Task: estimate the PBEsol on HSE06 geometries result for a defect pair of a Ga-on-Si substitution and a Mg-on-Si substitution in 4H-SiC (space group P6_3mc) (4H polytype, charge -1, spin 1, on the hexagonal site of Si and the quasi-cubic site of Si, about C1 symmetry, nucleus: Si with 4 C at 1.85 to 1.89 Å, 5.02 Å from the atom with the most spin) (remark: the ground state is unsure).
Answer: net unpaired spin inside the atomic Voronoi polyhedron 0.007 electrons

Q: What does r²SCAN on HSE06 geometries give for a defect pair of a N-on-O substitution and Cu at an interstitial site in α-Al2O3 (charge -1, spin 1/2, about C1 symmetry, nucleus: Cu with 1 N at 1.93 Å, 3 O at 2.01 to 2.29 Å and 2 Al at 2.12 to 2.25 Å, part of the defect, 2.12 Å from the atom with the most spin) (remark: this charge is never the stable one)?
A: The net unpaired spin inside the atomic Voronoi polyhedron is 0.236 electrons.

Q: What does DD-PBE0 on HSE06 geometries give for a defect pair of a Sn-on-Hf substitution and a Ti-on-Hf substitution in monoclinic HfO2 (charge -1, spin 1/2, about C1 symmetry, nucleus: Sn with 6 O at 2.02 to 2.20 Å, part of the defect, 3.18 Å from the atom with the most spin)?
A: The net unpaired spin inside the atomic Voronoi polyhedron is 0.004 electrons.

Q: What does r²SCAN on HSE06 geometries give for a defect pair of an As-on-Ge substitution and a F-on-O substitution in tetragonal GeO2 (charge +1, spin 1/2, about Cs symmetry, nucleus: F with 2 Ge at 1.92 to 1.98 Å, part of the defect, 2.25 Å from the atom with the most spin) (remark: this charge is never the stable one)?
A: The net unpaired spin inside the atomic Voronoi polyhedron is 0.063 electrons.

Q: What does DD-PBE0 on HSE06 geometries give for a defect pair of an Al-on-La substitution and a Zr-on-La substitution in hexagonal La2O3 (charge 0, spin 1/2, about Cs symmetry, nucleus: La with 7 O at 2.37 to 2.78 Å, 6.43 Å from the atom with the most spin, mean of 2 alike) (remark: this charge is never the stable one)?
A: The net unpaired spin inside the atomic Voronoi polyhedron is 0.001 electrons.

Task: estimate the PBEsol on HSE06 geometries result for a defect pair of a La-on-Zr substitution and a W-on-Hf substitution in ordered Hf0.5Zr0.5O2 (space group Pc) (polar orthorhombic phase, Hf and Zr in alternate (001) planes, charge -3, spin 1, about C1 symmetry, nucleus: La with 8 O at 2.22 to 2.65 Å, part of the defect, 3.66 Å from the atom with the most spin).
Answer: net unpaired spin inside the atomic Voronoi polyhedron 0.015 electrons

Task: estimate the DD-PBE0 on HSE06 geometries result for a defect pair of a substitutional In impurity and a substitutional Pt impurity in diamond cubic Si (space group Fd-3m) (charge 0, spin 1/2, about Cs symmetry, nucleus: In with 3 Si at 2.54 to 2.55 Å and 1 Pt at 2.63 Å, part of the defect, 3.95 Å from the atom with the most spin).
Answer: net unpaired spin inside the atomic Voronoi polyhedron 0.013 electrons

Q: What does PBEsol on HSE06 geometries give for a Pt-on-Ga substitution in zinc-blende GaAs (charge +1, spin 1, about Cs symmetry, nucleus: As with 4 Ga at 2.45 to 2.46 Å, 6.16 Å from the atom with the most spin, mean of 2 alike) (remark: the ground state is unsure; sensitive to the k-mesh)?
A: The net unpaired spin inside the atomic Voronoi polyhedron is 0.027 electrons.

Q: What does DD-PBE0 on HSE06 geometries give for a substitutional Hg impurity in diamond-cubic Ge (at the measured lattice, charge 0, spin 1, about C3v symmetry, nucleus: Ge with 4 Ge at 2.42 to 2.45 Å, 4.1 Å from the atom with the most spin, mean of 3 alike) (remark: the ground state is unsure; probably depends on the cell's size; sensitive to the k-mesh)?
A: The net unpaired spin inside the atomic Voronoi polyhedron is 0.010 electrons.

Task: estimate the HSE06 result for a Ni-on-Hf substitution in hafnon (HfSiO4) (charge 0, spin 1, about C1 symmetry, nucleus: Hf with 8 O at 2.08 to 2.29 Å, 3.28 Å from the atom with the most spin).
Answer: net unpaired spin inside the atomic Voronoi polyhedron 0.000 electrons

Task: estimate the r²SCAN on HSE06 geometries result for interstitial Zn in zinc-blende SiGe (space group F-43m) (an ordered alloy, charge +1, spin 1/2, about Td symmetry, nucleus: Si with 4 Ge at 2.40 Å, 4.63 Å from the atom with the most spin, mean of 12 alike).
Answer: net unpaired spin inside the atomic Voronoi polyhedron 0.013 electrons

Task: estimate the r²SCAN on HSE06 geometries result for Mg on C's site next to a vacancy of C in C (space group Fd-3m) (charge +1, spin 3/2, about C2h symmetry, nucleus: C with 4 C at 1.53 to 1.55 Å, 2.4 Å from the atom with the most spin, mean of 2 alike) (remark: a state with opposed spins is lower; the ground state is unsure).
Answer: net unpaired spin inside the atomic Voronoi polyhedron 0.036 electrons

Task: estimate the PBEsol on HSE06 geometries result for a Ni-on-Sn substitution in rutile SnO2 (space group P4_2/mnm) (charge -2, spin 1, about D2h symmetry, nucleus: Sn with 6 O at 1.99 to 2.09 Å, 3.67 Å from the atom with the most spin, mean of 4 alike) (remark: not a gapped ground state in this method).
Answer: net unpaired spin inside the atomic Voronoi polyhedron -0.001 electrons

Q: What does r²SCAN on HSE06 geometries give for a Re-on-Si substitution in α-quartz SiO2 (space group P3_221) (charge 0, spin 1/2, about C2 symmetry, nucleus: Si with 4 O at 1.61 to 1.62 Å, 3.11 Å from the atom with the most spin, mean of 2 alike)?
A: The net unpaired spin inside the atomic Voronoi polyhedron is 0.006 electrons.

Q: What does r²SCAN on HSE06 geometries give for Al on Y's site in cubic Y2O3 (space group Ia-3) (charge +1, spin 1/2, on the Y site with 6 O at a mean 2.28 Å, about C1 symmetry, nucleus: Y with 6 O at 2.23 to 2.40 Å, 2.34 Å from the atom with the most spin)?
A: The net unpaired spin inside the atomic Voronoi polyhedron is -0.007 electrons.

Q: What does HSE06 give for a defect pair of a C-on-Si substitution and a Ge-on-Si substitution in β-Si3N4 (space group P6_3/m) (charge +1, spin 1/2, about C1 symmetry, nucleus: Si with 4 N at 1.72 to 1.74 Å, 3.34 Å from the atom with the most spin)?
A: The net unpaired spin inside the atomic Voronoi polyhedron is 0.001 electrons and the atomic d spin population ρd (PAW sphere) is 0.001 electrons.